First-principles data

Ba2BiTaO6 (space group Pmm2)
functional: rev-vdW-DF2
electron effective mass: 1.17 m_0